Simulation summary

Task: estimate the r2SCAN+rVV10 result for free-standing h-BN monolayer with one hexagonal ring removed and its 6 rim atoms each terminated with one H, plus one Ni adatom (TS for passing through the sheet).
Answer: deformation energy, E_def, of the 2D sheet 1.55 eV

Task: estimate the r2SCAN+rVV10 result for single K atom on freestanding pristine monolayer InSe (TS for passing through the sheet).
Answer: deformation energy, E_def, of the 2D sheet 2.81 eV

Q: What does r2SCAN+rVV10 give for one Ga atom on free-standing monolayer 1T-TiS2 with two S vacancies, one in each face and as close as they can be (at the transition state for passing through)?
A: The deformation energy, E_def, of the 2D sheet is 0.57 eV.

Q: What does r2SCAN+rVV10 give for Sc adatom on a free-standing 1H-WS₂ monolayer containing a single top-layer S vacancy (TS for passing through the sheet)?
A: The deformation energy, E_def, of the 2D sheet is 7.59 eV.

Task: estimate the r2SCAN+rVV10 result for one Ne atom on free-standing monolayer 1H-MoS2 with O in place of one S of the upper face (at the transition state for passing through) (remark: bonds of the sheet break open; new bonds form within the sheet).
Answer: membrane deformation energy 6.98 eV and total magnetization 2 μ_B

Task: estimate the r2SCAN+rVV10 result for one Al atom on a perfect, vacancy-free 1H-WS₂ ML sheet (freestanding) (TS for passing through the sheet).
Answer: deformation energy, E_def, of the 2D sheet 5.10 eV

Q: What does r2SCAN+rVV10 give for one Sr atom on suspended single-layer 1H-WS₂ with two vertically aligned S vacancies, one per face (TS for passing through the sheet)?
A: The deformation energy, E_def, of the 2D sheet is 6.41 eV.

Q: What does r2SCAN+rVV10 give for one Mo atom on a free-standing 1H-MoS₂ monolayer with an S tetravacancy, two adjacent sites vacant in both the top and bottom faces (TS for passing through the sheet) (remark: a lower path may be missing)?
A: The deformation energy, E_def, of the 2D sheet is 2.80 eV.

Q: What does r2SCAN+rVV10 give for Cu adatom on a free-standing 1H-WS₂ monolayer containing a single top-layer S vacancy (TS for passing through the sheet)?
A: The deformation energy, E_def, of the 2D sheet is 6.35 eV.

Task: estimate the r2SCAN+rVV10 result for one Mn atom on a perfect, vacancy-free 1H-WS₂ ML sheet (freestanding) (TS for passing through the sheet).
Answer: deformation energy, E_def, of the 2D sheet 4.28 eV

Q: What does r2SCAN+rVV10 give for one W atom on free-standing pristine monolayer 1H-MoTe2 (at the transition state for passing through)?
A: The deformation energy, E_def, of the 2D sheet is 1.75 eV.

Task: estimate the r2SCAN+rVV10 result for one He atom on free-standing graphene with a six-atom hole (one ring) (at the saddle point for passage through the sheet).
Answer: membrane deformation energy 0.00 eV, total magnetization 0.00 μ_B, size of the largest atomic moment that opposes the main one (in its PAW sphere) 0.59 μB and size of the largest atomic moment (in its PAW sphere) 0.59 μB

Task: estimate the r2SCAN+rVV10 result for one Na atom on free-standing monolayer InSe with one Se vacancy in the upper face (at the transition state for passing through).
Answer: deformation energy, E_def, of the 2D sheet 1.55 eV

Q: What does r2SCAN+rVV10 give for one Na atom on free-standing monolayer h-BN with a six-atom hole (one ring) whose 6 rim atoms each carry one H (at the transition state for passing through)?
A: The deformation energy, E_def, of the 2D sheet is 1.01 eV.

Q: What does r2SCAN+rVV10 give for a lone Pt atom on free-standing trigonal-prismatic (1H) monolayer MoS₂ with two O replacing the stacked S pair of one column (TS for passing through the sheet)?
A: The deformation energy, E_def, of the 2D sheet is 7.18 eV.

Q: What does r2SCAN+rVV10 give for a lone copper (Cu) atom on free-standing pristine monolayer h-BN, lattice stretched 6% in both in-plane directions (TS for passing through the sheet)?
A: The deformation energy, E_def, of the 2D sheet is 6.46 eV.

Task: estimate the rev-vdW-DF2 result for Zn adatom on a free-standing 1H-TaS₂ monolayer containing a single top-layer S vacancy (TS for passing through the sheet).
Answer: deformation energy, E_def, of the 2D sheet 3.88 eV

Q: What does r2SCAN+rVV10 give for one Hf atom on suspended single-layer 1H-MoS₂ with two vertically aligned S vacancies, one per face (TS for passing through the sheet)?
A: The deformation energy, E_def, of the 2D sheet is 5.39 eV.

Task: estimate the r2SCAN+rVV10 result for lone Zn adatom on a suspended h-BN sheet, one layer thick, with a tetravacancy of one N and its three neighbours, its 6 edge atoms each saturated with one H (TS for passing through the sheet).
Answer: deformation energy, E_def, of the 2D sheet 0.55 eV

Task: estimate the r2SCAN+rVV10 result for one Ga atom on free-standing pristine monolayer 1H-MoS2 (at the transition state for passing through).
Answer: deformation energy, E_def, of the 2D sheet 6.87 eV

Q: What does r2SCAN+rVV10 give for Ca on free-standing graphene with an N_4 divacancy (N substituting rim carbons) (TS for passing through the sheet)?
A: The deformation energy, E_def, of the 2D sheet is 1.48 eV.

Q: What does r2SCAN+rVV10 give for lone Au adatom on a suspended h-BN sheet, one layer thick, with a tetravacancy of one N and its three neighbours, its 6 edge atoms each saturated with one H (TS for passing through the sheet)?
A: The deformation energy, E_def, of the 2D sheet is 0.68 eV.

Task: estimate the r2SCAN+rVV10 result for a single Ar atom on a pristine freestanding hexagonal SiO₂ bilayer (at the saddle point for passage through the sheet).
Answer: membrane deformation energy 0.17 eV and total magnetization 0.00 μ_B

Q: What does r2SCAN+rVV10 give for free-standing h-BN monolayer with one B vacancy, the 3 atoms bordering it swapped for O, plus one Mn adatom (TS for passing through the sheet)?
A: The deformation energy, E_def, of the 2D sheet is 7.85 eV.